| Formula | Symmetry | Theory | Result |
|---|---|---|---|
| Pt₄Ge₂SiB | #4 | DFT (PBEsol) | crystal density 13.48 g/cc; formation energy ΔE_cp relative to the most competing phases 87 meV atom⁻¹; density of states at the Fermi level 0.22 per eV per atom |
| CsIr₂Sb₂ (001) surface | #139 | r2SCAN+rVV10 | specific surface energy 0.4 J m-2 |